With r2SCAN+rVV10, we obtain for a surface Ge atom (bonded to H, Si and Ge, and to N of the adsorbate; 1.6 Å below the adsorbate-free surface's top heavy atom) beside reacted NF3 (split into F2N (on Ge) and F (on Si)) on (OH + H)/Si0.5Ge0.5(100) (Si–OH and Ge–H on each dimer, alternate sides of the row) (adsorbate coverage of 0.82 per nm²) (remark: one random arrangement of the alloy; other products may be lower) a bond length d(Ge-H) of 1.55 Å, a bond length d(Ge-Si) of 2.39 Å, a bond distance R(Ge–Ge) of 2.43 Å and a length of the Ge-N bond to the adsorbed species of 2.00 Å.